Computed values

Formula; Symmetry; System; Method; Remark; Result
tetragonal Ni6PdW; P4/mmm; indium incorporated on the palladium sublattice, 1 out of 4; DFT (PBEsol); -; near-Fermi-level density of states (DOS, window half-width ≈ 0.4 eV) 0.918 states/eV per atom
body-centered cubic gold; -; substitutional rhodium impurity, 1 out of 32; HSE06 hybrid DFT; -; near-Fermi-level density of states (DOS, window half-width ≈ 0.4 eV) 0.278 states/eV per atom
Zr2VCo3; R-3m; neutral Zr vacancy, 24-atom cell; DFT-LDA; -; near-Fermi-level density of states (DOS, window half-width ≈ 0.4 eV) 0.969 states/eV per atom
tetragonal AgCu2I4; I-4; bromine incorporated on the iodine sublattice, 1 out of 20; HSE06 hybrid DFT; -; near-Fermi-level density of states (DOS, window half-width ≈ 0.4 eV) 0.640 states/eV per atom
monoclinic GaHfSi2Ti; Cm; -; DFT (PBEsol); -; "near-Fermi-level density of states (DOS, window half-width ≈ 0.4 eV) 0.483 states/eV per atom; energy of mixing ΔE_mix (reference states: Hf2GaSi2 and Ti2GaSi2, both in space group Immm) 12.99 meV atom⁻¹"
rhombohedral ordered Ge0.125Si0.875; R-3m; -; DFT-LDA; -; near-Fermi-level density of states (DOS, window half-width ≈ 0.4 eV) 0.459 states/eV per atom
rhombohedral Ge4NP7; R3; -; WC; -; near-Fermi-level density of states (DOS, window half-width ≈ 0.4 eV) 0.274 states/eV per atom
tetragonal In8RhSc2; P4/mmm; neutral indium vacancy (site 3 of 3), supercell of 33 atoms; DFT (PBEsol); -; near-Fermi-level density of states (DOS, window half-width ≈ 0.4 eV) 0.417 states/eV per atom
hexagonal C2InNb4Ni; P-6m2; neutral indium-on-niobium antisite defect (site 2 of 2), supercell of 32 atoms; HSE06 hybrid DFT; -; near-Fermi-level density of states (DOS, window half-width ≈ 0.4 eV) 0.373 states/eV per atom
Ti4PbSiN2; P2/m; -; DFT-LDA; doubtful: the cells may differ in a second way, such as a distortion that only some of them made, so their differences needn't come from the stated change; near-Fermi-level density of states (DOS, window half-width ≈ 0.4 eV) 0.584 states/eV per atom
cubic GeV6W; Pm-3; neutral vanadium-on-germanium antisite defect, supercell of 32 atoms; r2SCAN+SOC; -; near-Fermi-level density of states (DOS, window half-width ≈ 0.4 eV) 0.947 states/eV per atom
Mg3RhAl3Si2; P31m; -; HSE06 hybrid DFT; -; near-Fermi-level density of states (DOS, window half-width ≈ 0.4 eV) 0.293 states/eV per atom